Calculations on FeNiRh4S8 (F-43m, cubic) with optB88-vdW yield a ΔE_mix vs. Fd-3m FeRh2S4 and Fd-3m NiRh2S4 of -5.125 meV/atom.